monoclinic HfO2, scandium replacing hafnium, spin state with total moment 2 μB for defect charge +1 and 1 μB for defect charge 0 | HISS + one-dimensional multiphonon theory with HSE06 coupling (remark: the same atoms are lower as another defect; the host also self-traps holes; from an extrapolated curve; such values missed their lab check badly, and real capture can be far faster) | direct multiphonon capture cross-section at 300 K (hole capture at charge 0) 2.4e-15 cm²